Relaxed structures from a DFT study of TaCl5 adsorbed on hydroxylated β-Ga2O3(010), with 5.8 terminal OH and 5.8 bridging OH per nm²

They can include metastable forms and reference structures, such as a clean host or a free molecule. Learned potentials proposed many of the starting structures, and made any amorphous part.

A slab (Cl5Ga48H32O88Ta), relaxed in r2SCAN+rVV10 with the first 64 atoms held:
174
Lattice="11.595 0 0 -2.9132 11.8541 0 0 0 33" pbc="T T F"
H 0.086 2.013 5
H 5.877 2.017 5.003
H 3.481 5.823 5.08
H 9.279 5.826 5.08
H 0.776 6.104 5.14
H 6.575 6.106 5.142
H 3.143 9.469 5.338
H 8.938 9.467 5.337
O 2.661 6.245 5.365
O 8.458 6.245 5.366
O -0.102 5.953 5.536
O 5.697 5.956 5.538
O 2.764 10.25 5.752
O 8.56 10.249 5.751
O -0.211 1.915 5.909
O 5.583 1.913 5.912
H -0.789 7.461 6.334
H 5.008 7.463 6.335
H 4.661 0.448 6.402
H 10.461 0.448 6.402
H -1.98 11.414 6.382
H 3.818 11.414 6.382
H 4.384 3.201 6.571
H 10.173 3.206 6.567
Ga 0.117 4.928 7.009
Ga 5.914 4.929 7.009
Ga 2.827 6.977 6.999
Ga 8.624 6.977 7
O 1.466 0.061 7.066
O 7.263 0.061 7.067
O -1.32 7.886 7.054
O 4.476 7.888 7.054
O 1.3 11.826 7.138
O 7.098 11.827 7.137
O 1.547 3.789 7.156
O 7.344 3.789 7.156
O 4.306 3.982 7.152
O 10.102 3.982 7.155
O 1.374 8.075 7.207
O 7.172 8.075 7.207
Ga 1.709 9.922 7.244
Ga 7.506 9.922 7.244
Ga 1.116 1.959 7.26
Ga 6.912 1.959 7.261
Ga 2.921 4.041 8.534
Ga 8.717 4.042 8.535
Ga 4.236 1.048 8.644
Ga 10.034 1.049 8.644
O 2.686 2.036 8.598
O 8.483 2.036 8.598
O 0.06 5.902 8.586
O 5.857 5.903 8.587
O 2.857 5.961 8.554
O 8.654 5.961 8.554
Ga -0.029 7.827 8.558
Ga 5.768 7.827 8.558
O 0.17 9.835 8.603
O 5.967 9.835 8.604
Ga -1.381 10.825 8.586
Ga 4.416 10.825 8.587
O 2.834 9.941 8.747
O 8.632 9.941 8.747
O 0.025 1.931 8.768
O 5.823 1.93 8.769
O 9.951 3.98 10.046
O -1.288 7.897 10.037
O 4.51 7.876 10.046
O 1.531 3.846 10.143
O 7.344 3.846 10.123
O 4.145 3.982 10.052
Ga -0.038 4.847 10.08
Ga 5.762 4.838 10.076
Ga 2.903 7 10.074
Ga 8.7 7.021 10.053
O 1.335 8.019 10.14
O 7.129 8.017 10.136
O 4.396 11.821 10.143
O 4.277 0.049 10.187
O 10.066 0.054 10.21
Ga 1.315 1.869 10.229
Ga 7.132 1.874 10.211
Ga 1.548 9.995 10.207
Ga 7.341 9.998 10.216
O -1.397 11.815 10.153
Ga 2.974 4.04 11.572
Ga 8.783 4.051 11.556
O 0.062 5.923 11.577
O 5.836 5.883 11.59
O 2.805 5.96 11.592
O 8.63 5.969 11.556
Ga -0.114 7.833 11.557
Ga 5.685 7.802 11.572
Ga 4.344 1.089 11.711
O 0.153 1.888 11.75
O 5.965 1.944 11.727
O 2.759 2.065 11.656
O 8.588 2.05 11.67
O 0.098 9.813 11.659
O 5.897 9.789 11.651
O 2.714 9.939 11.736
O 8.499 9.962 11.748
Ga -1.477 10.819 11.707
Ga 4.331 10.798 11.675
Ga 10.143 1.014 11.807
O 4.249 3.988 13.024
O 10.086 4.074 12.996
O 4.395 7.836 13.017
O -1.399 7.859 13.016
O 7.443 3.938 13.115
Ga 0.085 4.935 13.116
Ga 5.849 4.852 13.112
Ga 8.616 6.947 13.094
Ga 2.804 6.965 13.131
O 4.282 0.058 13.242
Ga 7.239 1.917 13.21
O 1.604 3.906 13.198
O 7.061 7.914 13.151
O 1.259 7.979 13.172
Ga 1.479 9.991 13.224
O 4.383 11.831 13.198
Ga 1.347 1.901 13.282
Ga 7.27 9.916 13.263
O -1.421 11.831 13.258
O 7.142 11.846 13.372
Ga 9.014 4.034 14.511
Ga -0.281 7.897 14.513
O -0.103 1.973 14.576
O 5.852 2.021 14.587
O 2.744 2.135 14.645
O 8.562 2.248 14.622
Ga 3.163 3.995 14.557
O 5.867 5.896 14.645
O 0.069 6.008 14.649
Ga 5.473 7.785 14.553
O 5.888 9.605 14.595
O 0.134 9.739 14.636
O 2.809 5.903 14.651
O 8.622 5.913 14.657
O 2.856 9.949 14.698
O 8.653 9.868 14.674
Ga 4.515 10.794 14.724
Ga 4.248 1.102 14.76
Ga -1.34 10.822 14.791
Ga 9.858 0.974 14.959
H -0.097 2.728 15.19
H 8.762 9.068 15.223
H 5.396 5.432 15.385
H -0.391 5.502 15.368
H 3.314 6.387 15.369
H 9.102 6.404 15.366
H 6.173 2.301 15.464
H 2.366 10.089 15.525
O 8.304 0.01 15.918
O 10.313 4.137 15.881
O -1.571 7.826 15.888
O 4.354 4.136 15.952
O 4.389 7.497 16.014
O 4.394 0.104 16.274
H 7.762 0.659 16.408
O -1.59 11.681 16.369
H 4.109 8.257 16.536
H 0.099 0.304 16.592
H 2.016 0.401 16.726
O 10.661 0.642 16.669
H 4.143 3.722 16.796
H 10.035 3.95 16.782
H -1.278 8.075 16.771
H 10.133 0.006 17.166
Cl 6.456 1.83 17.656
Cl 3.528 10.27 17.829
Ta 4.727 0.081 18.118
Cl 3.082 1.805 18.321
Cl 0.292 10.24 18.576
Cl 5.311 0.385 20.358

A slab (Cl5Ga48H32O88Ta), relaxed in r2SCAN+rVV10 with the first 64 atoms held:
174
Lattice="11.595 0 0 -2.9132 11.8541 0 0 0 33" pbc="T T F"
H 0.086 2.013 5
H 5.877 2.017 5.003
H 3.481 5.823 5.08
H 9.279 5.826 5.08
H 0.776 6.104 5.14
H 6.575 6.106 5.142
H 3.143 9.469 5.338
H 8.938 9.467 5.337
O 2.661 6.245 5.365
O 8.458 6.245 5.366
O -0.102 5.953 5.536
O 5.697 5.956 5.538
O 2.764 10.25 5.752
O 8.56 10.249 5.751
O -0.211 1.915 5.909
O 5.583 1.913 5.912
H -0.789 7.461 6.334
H 5.008 7.463 6.335
H 4.661 0.448 6.402
H 10.461 0.448 6.402
H -1.98 11.414 6.382
H 3.818 11.414 6.382
H 4.384 3.201 6.571
H 10.173 3.206 6.567
Ga 0.117 4.928 7.009
Ga 5.914 4.929 7.009
Ga 2.827 6.977 6.999
Ga 8.624 6.977 7
O 1.466 0.061 7.066
O 7.263 0.061 7.067
O -1.32 7.886 7.054
O 4.476 7.888 7.054
O 1.3 11.826 7.138
O 7.098 11.827 7.137
O 1.547 3.789 7.156
O 7.344 3.789 7.156
O 4.306 3.982 7.152
O 10.102 3.982 7.155
O 1.374 8.075 7.207
O 7.172 8.075 7.207
Ga 1.709 9.922 7.244
Ga 7.506 9.922 7.244
Ga 1.116 1.959 7.26
Ga 6.912 1.959 7.261
Ga 2.921 4.041 8.534
Ga 8.717 4.042 8.535
Ga 4.236 1.048 8.644
Ga 10.034 1.049 8.644
O 2.686 2.036 8.598
O 8.483 2.036 8.598
O 0.06 5.902 8.586
O 5.857 5.903 8.587
O 2.857 5.961 8.554
O 8.654 5.961 8.554
Ga -0.029 7.827 8.558
Ga 5.768 7.827 8.558
O 0.17 9.835 8.603
O 5.967 9.835 8.604
Ga -1.381 10.825 8.586
Ga 4.416 10.825 8.587
O 2.834 9.941 8.747
O 8.632 9.941 8.747
O 0.025 1.931 8.768
O 5.823 1.93 8.769
O 9.947 3.975 10.048
O -1.287 7.881 10.042
O 1.544 3.853 10.135
O 7.334 3.855 10.128
O 4.147 3.991 10.054
Ga -0.038 4.838 10.07
Ga 5.76 4.854 10.085
Ga 2.902 6.996 10.078
Ga 8.697 7.013 10.061
O 4.511 7.875 10.062
O 1.333 8.007 10.135
O 7.127 8.013 10.144
O 4.28 0.043 10.184
O 10.068 0.045 10.183
Ga 1.331 1.869 10.219
Ga 7.123 1.875 10.214
Ga 1.55 9.987 10.209
Ga 7.346 9.988 10.211
O -1.401 11.812 10.158
O 4.391 11.818 10.151
O 2.769 2.053 11.648
O 8.562 2.064 11.644
Ga 2.979 4.049 11.571
Ga 8.771 4.047 11.559
O 0.053 5.892 11.578
O 5.844 5.902 11.602
O 2.839 5.979 11.616
O 8.62 5.964 11.573
Ga -0.108 7.81 11.562
Ga 5.668 7.818 11.602
O 0.096 9.8 11.64
O 5.891 9.799 11.644
Ga 4.344 1.065 11.722
Ga 10.145 1.08 11.713
O 0.173 1.92 11.739
O 5.952 1.938 11.735
O 2.717 9.912 11.738
O 8.502 9.949 11.749
Ga -1.475 10.81 11.715
Ga 4.318 10.806 11.697
O 4.274 3.969 13.011
O 10.065 4.004 13.007
O -1.398 7.864 13.013
Ga 0.07 4.873 13.097
Ga 5.845 4.878 13.124
Ga 2.85 7.011 13.146
Ga 8.627 6.965 13.103
O 4.458 7.849 13.138
O 4.276 0.027 13.236
O 10.068 0.064 13.24
Ga 7.188 1.899 13.228
O 1.623 3.882 13.168
O 7.414 3.913 13.153
O 1.257 7.946 13.156
O 7.084 7.964 13.162
Ga 1.438 9.957 13.217
Ga 7.228 10.002 13.218
O 4.363 11.828 13.229
Ga 1.418 1.875 13.252
O -1.442 11.809 13.276
Ga 3.173 3.963 14.526
Ga 8.958 3.998 14.516
Ga -0.285 7.847 14.525
O 0.027 1.991 14.64
O 2.81 2.122 14.615
O 8.551 2.164 14.612
O 0.054 5.941 14.611
O 2.762 5.872 14.615
O 5.774 5.92 14.648
O 8.61 5.889 14.625
Ga 5.725 7.848 14.614
O 0.05 9.696 14.577
O 5.819 9.739 14.556
O 5.875 1.963 14.728
O 2.73 9.868 14.726
Ga 4.249 1.006 14.813
Ga 10.001 1.075 14.792
O 8.483 9.952 14.792
Ga -1.404 10.777 14.828
Ga 4.358 10.795 14.777
H 0.01 2.742 15.257
H -0.433 5.472 15.331
H 6.442 1.601 15.445
H 5.299 5.413 15.367
H 3.136 6.228 15.437
H 9.024 6.37 15.38
H 7.969 10.525 15.44
H 2.186 10.252 15.453
H 7.881 8.525 15.845
O 10.245 4.056 15.888
O 4.18 4.322 16.027
O -1.41 7.62 15.976
O 7.158 7.912 16.115
O 7.315 0.02 16.237
O 10.248 0.01 16.229
O 1.51 11.828 16.286
H 4.542 3.582 16.521
O -1.22 11.502 16.461
Cl 4.395 7.712 16.659
H -1.333 8.233 16.712
H 0.623 11.695 16.67
H 6.493 11.675 16.672
H 0.882 0.065 16.776
H 9.902 4.122 16.784
H 3.637 11.703 16.804
Cl 6.93 5.255 17.525
Ta 6.646 7.555 17.992
Cl 6.328 9.815 18.427
Cl 8.72 7.653 18.936
Cl 5.278 6.98 19.752

A slab (Cl5Ga48H32O88Ta), relaxed in r2SCAN+rVV10 with the first 64 atoms held:
174
Lattice="11.595 0 0 -2.9132 11.8541 0 0 0 33" pbc="T T F"
H 0.086 2.013 5
H 5.877 2.017 5.003
H 3.481 5.823 5.08
H 9.279 5.826 5.08
H 0.776 6.104 5.14
H 6.575 6.106 5.142
H 3.143 9.469 5.338
H 8.938 9.467 5.337
O 2.661 6.245 5.365
O 8.458 6.245 5.366
O -0.102 5.953 5.536
O 5.697 5.956 5.538
O 2.764 10.25 5.752
O 8.56 10.249 5.751
O -0.211 1.915 5.909
O 5.583 1.913 5.912
H -0.789 7.461 6.334
H 5.008 7.463 6.335
H 4.661 0.448 6.402
H 10.461 0.448 6.402
H -1.98 11.414 6.382
H 3.818 11.414 6.382
H 4.384 3.201 6.571
H 10.173 3.206 6.567
Ga 0.117 4.928 7.009
Ga 5.914 4.929 7.009
Ga 2.827 6.977 6.999
Ga 8.624 6.977 7
O 1.466 0.061 7.066
O 7.263 0.061 7.067
O -1.32 7.886 7.054
O 4.476 7.888 7.054
O 1.3 11.826 7.138
O 7.098 11.827 7.137
O 1.547 3.789 7.156
O 7.344 3.789 7.156
O 4.306 3.982 7.152
O 10.102 3.982 7.155
O 1.374 8.075 7.207
O 7.172 8.075 7.207
Ga 1.709 9.922 7.244
Ga 7.506 9.922 7.244
Ga 1.116 1.959 7.26
Ga 6.912 1.959 7.261
Ga 2.921 4.041 8.534
Ga 8.717 4.042 8.535
Ga 4.236 1.048 8.644
Ga 10.034 1.049 8.644
O 2.686 2.036 8.598
O 8.483 2.036 8.598
O 0.06 5.902 8.586
O 5.857 5.903 8.587
O 2.857 5.961 8.554
O 8.654 5.961 8.554
Ga -0.029 7.827 8.558
Ga 5.768 7.827 8.558
O 0.17 9.835 8.603
O 5.967 9.835 8.604
Ga -1.381 10.825 8.586
Ga 4.416 10.825 8.587
O 2.834 9.941 8.747
O 8.632 9.941 8.747
O 0.025 1.931 8.768
O 5.823 1.93 8.769
O 9.942 3.976 10.049
O -1.289 7.877 10.042
O 1.544 3.851 10.122
O 7.334 3.853 10.135
O 4.148 3.989 10.052
Ga -0.039 4.828 10.058
Ga 5.759 4.85 10.081
Ga 2.904 7.001 10.076
Ga 8.693 7.008 10.071
O 4.512 7.88 10.062
O 1.333 8.009 10.138
O 7.126 8.015 10.145
O 4.28 0.044 10.186
O 10.065 0.045 10.187
Ga 1.335 1.867 10.214
Ga 7.124 1.872 10.221
Ga 1.553 9.989 10.208
Ga 7.344 9.988 10.209
O -1.396 11.81 10.154
O 4.394 11.815 10.158
O 2.779 2.059 11.638
Ga 8.767 4.048 11.561
Ga 2.974 4.052 11.563
O 0.058 5.887 11.561
O 5.852 5.909 11.587
O 2.839 5.98 11.605
O 8.614 5.965 11.589
Ga -0.11 7.8 11.559
Ga 5.668 7.822 11.606
O 0.096 9.787 11.645
Ga 4.352 1.071 11.726
Ga 10.143 1.072 11.726
O 0.165 1.92 11.722
O 5.968 1.926 11.742
O 8.564 2.066 11.661
O 5.886 9.799 11.658
O 2.715 9.924 11.74
O 8.506 9.937 11.737
Ga -1.475 10.806 11.706
Ga 4.318 10.818 11.713
O 4.286 4.023 13
O 10.068 4.006 13.001
O -1.379 7.812 13.02
O 1.621 3.866 13.118
Ga 0.075 4.85 13.058
Ga 5.871 4.913 13.117
Ga 8.616 6.961 13.134
O 4.445 7.825 13.139
O 4.258 0.039 13.241
Ga 1.409 1.886 13.233
O 7.42 3.918 13.186
Ga 2.854 6.967 13.164
O 1.267 7.924 13.189
O 7.064 7.947 13.177
Ga 1.429 9.966 13.209
Ga 7.245 9.983 13.218
O -1.436 11.826 13.247
O 10.062 0.048 13.253
Ga 7.197 1.901 13.264
O 4.359 11.831 13.266
Ga 3.234 3.949 14.522
Ga 8.996 3.987 14.527
Ga -0.274 7.864 14.527
O 0.012 1.988 14.602
O 5.81 1.959 14.642
O 2.776 2.142 14.619
O 8.57 2.158 14.64
O 0.156 5.889 14.625
Ga 5.661 7.859 14.642
O 0.04 9.711 14.564
O 5.847 9.733 14.575
O 2.725 5.807 14.653
O 8.659 5.882 14.66
O 5.818 5.953 14.658
O 2.715 9.907 14.677
O 8.581 9.87 14.664
Ga 4.207 1.007 14.824
Ga 10.011 1.031 14.825
Ga -1.4 10.821 14.809
Ga 4.365 10.77 14.786
H 1.771 5.86 14.909
H 0.034 2.703 15.259
H 5.775 2.712 15.262
H -0.375 5.408 15.321
H 5.376 5.411 15.366
H 9.166 6.373 15.366
H 2.191 10.235 15.441
H 8.059 10.062 15.466
O 4.548 4.007 15.852
O 10.317 4.068 15.877
O -1.247 7.46 16.03
O 10.317 0.063 16.31
O 1.545 11.84 16.291
Cl 4.054 7.844 16.437
O -1.234 11.557 16.431
H -1.607 8.2 16.528
O 4.425 11.518 16.452
H 0.836 0.067 16.735
Cl 7.255 7.903 16.66
H 0.688 11.7 16.73
H 3.542 11.839 16.705
H 10.008 4.173 16.781
H 4.329 4.281 16.751
H 6.614 11.798 16.848
H 4.955 10.563 17.451
O 5.408 9.892 18.093
Cl 5.586 5.713 18.436
Ta 5.573 8.122 18.503
Cl 3.714 8.055 19.843
Cl 7.238 8.281 20.044
